Calculated properties

compound & space group & method & ΔE$_f$ [eV/atom] \\
\hline
Pd5AgZn6 & Cmmm & r2SCAN meta-GGA & -0.5 \\
SrAu$_2$In$_3$ & C2/m & r2SCAN meta-GGA & -0.5 \\
Ba$_3$CrN$_4$ & Pbca & r2SCAN meta-GGA & -1.0 \\
TmCuSi & P6$_3$/mmc & r2SCAN meta-GGA & -0.7 \\
orthorhombic Ru₂ZnB & Cmcm, #63 & r2SCAN meta-GGA & -0.2 \\
La$_6$Ir$_3$O & Cmc2$_1$ & r2SCAN meta-GGA & -1.2 \\
Zr$_5$Co$_2$Bi$_2$ & Cmce & r2SCAN meta-GGA & -0.3 \\
MgPdAu$_2$ & I$\bar{4}$m2 & r2SCAN meta-GGA & -0.5 \\
Ca5Pd4Pt & P4/mmm & r2SCAN meta-GGA & -0.7 \\
FrAcS$_2$ & R$\bar{3}$m & r²SCAN+rVV10 & -2.1 \\
Cs3YPu2Se6 & C2/m & r²SCAN+rVV10 & -1.9 \\
ScAsO4·H2O & P-1 & r2SCAN meta-GGA & -2.0 \\
Y$_3$CuGa$_2$Al$_3$ & P$\bar{6}$2m & r2SCAN meta-GGA & -0.7 \\
RbNiInBr$_6$ & P312 & r²SCAN+U+rVV10 & -1.1 \\
PrAuPb & P6$_3$/mmc & r2SCAN meta-GGA & -0.7 \\
K$_3$NiH$_5$ & P4/mbm & r2SCAN meta-GGA & -0.3 \\
GdCoSi$_2$ & Cmcm & r2SCAN meta-GGA & -0.7 \\
La3Ni6Rh2Pt & R-3m & r2SCAN meta-GGA & -0.4 \\
Ag2W2O7 & P-1 & r2SCAN meta-GGA & -1.7 \\
MgHfPt & Pnma & r2SCAN meta-GGA & -0.9 \\
Ti2Ir5ZnB2 & P4/mbm & r2SCAN meta-GGA & -0.7 \\
Sr2RhCu3 & Fmmm & r2SCAN meta-GGA & -0.1 \\
KPbGaTe3 & Cmcm & r²SCAN+rVV10 & -0.7 \\
RhBi$_4$Te & C2/c & r²SCAN+rVV10 & -0.1 \\
TaCrP & P$\bar{6}$2m & r2SCAN meta-GGA & -0.7 \\
Na$_8$CmSi$_6$O$_{18}$ & R$\bar{3}$m & r2SCAN meta-GGA & -2.7 \\
Rb2TeS3 & P21/c & r²SCAN+rVV10 & -0.9 \\
LaY$_2$Ag$_2$ & Cmcm & r2SCAN meta-GGA & -0.2 \\
monoclinic C₉H₄BrNS₃ & C2/c & r²SCAN+rVV10 & 0.2 \\
Ba2Au5Ga3 & Ibam & r2SCAN meta-GGA & -0.6 \\
Y$_2$TiPt$_4$Ga$_3$ & P$\bar{4}$m2 & r2SCAN meta-GGA & -1.0 \\
Li$_2$ZrSe$_2$S & Immm & r2SCAN meta-GGA & -1.6 \\